First-principles data

compound, system, theory, remark, result
gaseous Co(CO)(NO)(PF3), name: carbonyl(nitrosyl)(trifluorophosphine)cobalt, binary-encounter-Bethe (BEB) theory on G0W0 levels//ωB97X-D3(BJ), not checked against measurements; spin-contaminated, electron collisional ionisation rate coefficient in a Maxwellian plasma with kT_e = 2 eV 4.1e-16 m³/s; electron collisional ionisation rate coefficient in a Maxwellian plasma with kT_e = 3 eV 2.7e-15 m³/s; electron collisional ionisation rate coefficient in a Maxwellian plasma with kT_e = 5 eV 1.6e-14 m³/s; electron collisional ionisation rate coefficient in a Maxwellian plasma with kT_e = 10 eV 8.7e-14 m³/s
gaseous SbO(OH)2, name: dihydroxooxoantimony, binary-encounter-Bethe (BEB) theory on Hartree-Fock orbitals with an ωB97M-V threshold, not checked against measurements, electron collisional ionisation rate coefficient in a Maxwellian plasma with kT_e = 2 eV 1e-16 m³/s
gaseous GaH2Me, name: dihydrido(methyl)gallium, binary-encounter-Bethe (BEB) theory on G0W0 levels//ωB97X-D3(BJ), not checked against measurements, electron collisional ionisation rate coefficient in a Maxwellian plasma with kT_e = 2 eV 1.7e-16 m³/s; electron collisional ionisation rate coefficient in a Maxwellian plasma with kT_e = 3 eV 1.5e-15 m³/s; electron collisional ionisation rate coefficient in a Maxwellian plasma with kT_e = 5 eV 1e-14 m³/s; electron collisional ionisation rate coefficient in a Maxwellian plasma with kT_e = 10 eV 5.3e-14 m³/s
gaseous BBr3(PMe3), name: tribromo(trimethylphosphine)boron, binary-encounter-Bethe (BEB) theory on G0W0 levels//ωB97X-D3(BJ), not checked against measurements, electron collisional ionisation rate coefficient in a Maxwellian plasma with kT_e = 2 eV 1.1e-15 m³/s; electron collisional ionisation rate coefficient in a Maxwellian plasma with kT_e = 3 eV 8.3e-15 m³/s; electron collisional ionisation rate coefficient in a Maxwellian plasma with kT_e = 5 eV 4.9e-14 m³/s; electron collisional ionisation rate coefficient in a Maxwellian plasma with kT_e = 10 eV 2.3e-13 m³/s
gaseous InF(OH)2, name: fluorodihydroxoindium, binary-encounter-Bethe (BEB) theory on G0W0 levels//ωB97X-D3(BJ), not checked against measurements, electron collisional ionisation rate coefficient in a Maxwellian plasma with kT_e = 2 eV 8.5e-17 m³/s; electron collisional ionisation rate coefficient in a Maxwellian plasma with kT_e = 3 eV 9.6e-16 m³/s; electron collisional ionisation rate coefficient in a Maxwellian plasma with kT_e = 5 eV 7.9e-15 m³/s; electron collisional ionisation rate coefficient in a Maxwellian plasma with kT_e = 10 eV 4.9e-14 m³/s
gaseous TeCl(NH2), name: amidochlorotellurium, binary-encounter-Bethe (BEB) theory on G0W0 levels//ωB97X-D3(BJ), not checked against measurements, electron collisional ionisation rate coefficient in a Maxwellian plasma with kT_e = 2 eV 6.5e-16 m³/s; electron collisional ionisation rate coefficient in a Maxwellian plasma with kT_e = 3 eV 4.2e-15 m³/s; electron collisional ionisation rate coefficient in a Maxwellian plasma with kT_e = 5 eV 2.2e-14 m³/s; electron collisional ionisation rate coefficient in a Maxwellian plasma with kT_e = 10 eV 9.8e-14 m³/s
gaseous ZrH3, name: zirconium trihydride, binary-encounter-Bethe (BEB) theory on G0W0 levels//ωB97X-D3(BJ), not checked against measurements, electron collisional ionisation rate coefficient in a Maxwellian plasma with kT_e = 2 eV 5.6e-16 m³/s; electron collisional ionisation rate coefficient in a Maxwellian plasma with kT_e = 3 eV 3.5e-15 m³/s; electron collisional ionisation rate coefficient in a Maxwellian plasma with kT_e = 5 eV 1.8e-14 m³/s; electron collisional ionisation rate coefficient in a Maxwellian plasma with kT_e = 10 eV 7e-14 m³/s
gaseous Ni(allyl)(hfac), name: (allyl)(hexafluoroacetylacetonato)nickel, binary-encounter-Bethe (BEB) theory on G0W0 levels//ωB97X-D3(BJ), not checked against measurements, electron collisional ionisation rate coefficient in a Maxwellian plasma with kT_e = 2 eV 4.9e-16 m³/s; electron collisional ionisation rate coefficient in a Maxwellian plasma with kT_e = 3 eV 3.9e-15 m³/s; electron collisional ionisation rate coefficient in a Maxwellian plasma with kT_e = 5 eV 2.7e-14 m³/s; electron collisional ionisation rate coefficient in a Maxwellian plasma with kT_e = 10 eV 1.6e-13 m³/s
gaseous PtCl2(tmeda), name: dichloro(tetramethylethylenediamine)platinum, binary-encounter-Bethe (BEB) theory on G0W0 levels//ωB97X-D3(BJ), not checked against measurements, electron collisional ionisation rate coefficient in a Maxwellian plasma with kT_e = 2 eV 1.9e-15 m³/s; electron collisional ionisation rate coefficient in a Maxwellian plasma with kT_e = 3 eV 1.2e-14 m³/s; electron collisional ionisation rate coefficient in a Maxwellian plasma with kT_e = 5 eV 6.5e-14 m³/s; electron collisional ionisation rate coefficient in a Maxwellian plasma with kT_e = 10 eV 2.9e-13 m³/s
gaseous GaF2I, name: difluoroiodogallium, binary-encounter-Bethe (BEB) theory on G0W0 levels//ωB97X-D3(BJ), not checked against measurements, electron collisional ionisation rate coefficient in a Maxwellian plasma with kT_e = 2 eV 1.9e-16 m³/s; electron collisional ionisation rate coefficient in a Maxwellian plasma with kT_e = 3 eV 1.7e-15 m³/s; electron collisional ionisation rate coefficient in a Maxwellian plasma with kT_e = 5 eV 1.2e-14 m³/s; electron collisional ionisation rate coefficient in a Maxwellian plasma with kT_e = 10 eV 6.3e-14 m³/s
gaseous MnCp(CO)(NCMe), name: (acetonitrile)(carbonyl)(cyclopentadienyl)manganese, binary-encounter-Bethe (BEB) theory on G0W0 levels//ωB97X-D3(BJ), not checked against measurements; a ground state's spin is unsure, electron collisional ionisation rate coefficient in a Maxwellian plasma with kT_e = 2 eV 2.2e-15 m³/s; electron collisional ionisation rate coefficient in a Maxwellian plasma with kT_e = 3 eV 1e-14 m³/s; electron collisional ionisation rate coefficient in a Maxwellian plasma with kT_e = 5 eV 4.7e-14 m³/s; electron collisional ionisation rate coefficient in a Maxwellian plasma with kT_e = 10 eV 2.1e-13 m³/s
gaseous HfHCl2, name: dichlorohydridohafnium, binary-encounter-Bethe (BEB) theory on G0W0 levels//ωB97X-D3(BJ), not checked against measurements, electron collisional ionisation rate coefficient in a Maxwellian plasma with kT_e = 2 eV 4.6e-16 m³/s; electron collisional ionisation rate coefficient in a Maxwellian plasma with kT_e = 3 eV 3.3e-15 m³/s; electron collisional ionisation rate coefficient in a Maxwellian plasma with kT_e = 5 eV 2e-14 m³/s; electron collisional ionisation rate coefficient in a Maxwellian plasma with kT_e = 10 eV 9.5e-14 m³/s
gaseous InI3, name: indium triiodide, binary-encounter-Bethe (BEB) theory on G0W0 levels//ωB97X-D3(BJ), not checked against measurements, electron collisional ionisation rate coefficient in a Maxwellian plasma with kT_e = 2 eV 1.1e-15 m³/s; electron collisional ionisation rate coefficient in a Maxwellian plasma with kT_e = 3 eV 7.7e-15 m³/s; electron collisional ionisation rate coefficient in a Maxwellian plasma with kT_e = 5 eV 4.3e-14 m³/s; electron collisional ionisation rate coefficient in a Maxwellian plasma with kT_e = 10 eV 1.8e-13 m³/s
gaseous Co(C2Me2)(CO)(NO), name: (2-butyne)(carbonyl)(nitrosyl)cobalt, binary-encounter-Bethe (BEB) theory on G0W0 levels//ωB97X-D3(BJ), not checked against measurements; spin-contaminated, electron collisional ionisation rate coefficient in a Maxwellian plasma with kT_e = 2 eV 6.8e-16 m³/s; electron collisional ionisation rate coefficient in a Maxwellian plasma with kT_e = 3 eV 4.4e-15 m³/s; electron collisional ionisation rate coefficient in a Maxwellian plasma with kT_e = 5 eV 2.6e-14 m³/s; electron collisional ionisation rate coefficient in a Maxwellian plasma with kT_e = 10 eV 1.3e-13 m³/s
gaseous Bi(NMe2), name: (dimethylamido)bismuth, binary-encounter-Bethe (BEB) theory on G0W0 levels//ωB97X-D3(BJ), not checked against measurements; a ground state's spin is unsure, electron collisional ionisation rate coefficient in a Maxwellian plasma with kT_e = 2 eV 1.3e-15 m³/s; electron collisional ionisation rate coefficient in a Maxwellian plasma with kT_e = 3 eV 6.9e-15 m³/s; electron collisional ionisation rate coefficient in a Maxwellian plasma with kT_e = 5 eV 3.1e-14 m³/s; electron collisional ionisation rate coefficient in a Maxwellian plasma with kT_e = 10 eV 1.2e-13 m³/s
gaseous PdCl2(cod), "name: dichloro(1,5-cyclooctadiene)palladium", binary-encounter-Bethe (BEB) theory on Hartree-Fock orbitals with an ωB97M-V threshold, not checked against measurements, electron collisional ionisation rate coefficient in a Maxwellian plasma with kT_e = 2 eV 8.5e-16 m³/s; electron collisional ionisation rate coefficient in a Maxwellian plasma with kT_e = 3 eV 6.4e-15 m³/s; electron collisional ionisation rate coefficient in a Maxwellian plasma with kT_e = 5 eV 3.9e-14 m³/s; electron collisional ionisation rate coefficient in a Maxwellian plasma with kT_e = 10 eV 2e-13 m³/s
gaseous SnBr, name: tin monobromide, binary-encounter-Bethe (BEB) theory on G0W0 levels//ωB97X-D3(BJ), not checked against measurements, electron collisional ionisation rate coefficient in a Maxwellian plasma with kT_e = 2 eV 1.1e-15 m³/s; electron collisional ionisation rate coefficient in a Maxwellian plasma with kT_e = 3 eV 5.7e-15 m³/s; electron collisional ionisation rate coefficient in a Maxwellian plasma with kT_e = 5 eV 2.6e-14 m³/s; electron collisional ionisation rate coefficient in a Maxwellian plasma with kT_e = 10 eV 9.7e-14 m³/s